[PBE] L21 Co2FeAl, ε = +1.5% along [001], all other strain components zero: net magnetization = 1.25 μ_B/atom [experiment: unstrained Co2FeAl (Heusler, Fm-3m): saturation moment per atom 1.3 μB (polycrystal, 4.2 K, SQUID magnetometry)]
[WC] Nb2Co2CuAg (Pmma), under +3% shear between [100] and [010]: net magnetization = 0.20 μ_B/atom
[revPBE] BaCo2AsPO8 (R3): net magnetization = 0.46 μ_B/atom
[WC] FeCdIn8 (C222): net magnetization = 0.19 μ_B/atom
[PBE+U] monoclinic Li2MnO3, uniaxially strained by -1.6% along [010]: net magnetization = 0.00 μ_B/atom
[LDA (VWN)] MnAu (R-3m) (remark: not the ground state): net magnetization = 1.94 μ_B/atom
[PBE+U] FeSeO4 (Cmcm): net magnetization = 0.00 μ_B/atom
[PBE] RbZrFeAs2 (I-4m2), magnetic ordering: ferromagnetic: net magnetization = 0.60 μ_B/atom
[HSE06] CrMnV2O7 (C2): net magnetization = 0.82 μ_B/atom
[PBEsol] FeAlO3 (R32), at 2 GPa: net magnetization = 0.00 μ_B/atom [experiment: FeAlO3 (orthorhombic, Pna21) at ambient pressure: saturation moment per atom 0.08 μB (powder, approximate, spontaneous magnetization per Fe)]
[r2SCAN] Mn2Co3Pt3 (Pmm2) (remark: doubtful: it relaxed to a cell whose proportions differ from the given one's by over 8%): net magnetization = 1.78 μ_B/atom
[r2SCAN] MnFeCo6 (Fm-3m), lattice fixed to that of MnFePd6: net magnetization = 2.36 μ_B/atom